Calculated properties

[HSEsol] tetragonal Cs₂CuAuCl₂Br₄ [I4/mmm, No. 139], (100) surface, thickness t = 7.5 Å: ionization energy = 6.74 eV
[PET-OMat-S (machine-learned potential)] Au5Ag4Zn4 [P-1], neutral Au interstitial, 26-atom cell, from the pure elements (remark: doubtful: the cell, or its vacuum, may be too small for this result): defect formation energy = 1.06 eV
[SevenNet-0 (machine-learned potential)] rhombohedral Fe₃GaAl [R3̄m, No. 166]: bulk modulus = 115 GPa
[PET-OMat-S (machine-learned potential)] rhombohedral Ir₄Co [R3̄m, No. 166], (101̄1) surface, thickness t = 9.3 Å: surface energy = 2.70 J/m2
[r2SCAN] tetragonal Ti₅Ru₄Ga [P4/mmm, No. 123]: density of states within about 0.4 eV of the Fermi level = 0.539 states/eV per atom
[r2SCAN] PtCu5 [P2/m], (001) surface, 18.7 Å film: mean distance to the nearest neighbour = 2.524 Å, distance between the film's outermost nuclei = 16.73 Å, shortest distance between two atoms = 2.492 Å
[HSE12] tetragonal BFN [P4/mmm, No. 123], hafnium incorporated on the niobium sublattice, sublattice concentration 1/4 (remark: not the ground state; doubtful): net spin moment of the cell = 19 μB
[PBEsol] trigonal Ba₃Au₂Zn₂As₄ [P3̄m1, No. 164], magnesium incorporated on the gold sublattice, sublattice concentration 1/6: calculated gap between filled and empty levels = 0.000 eV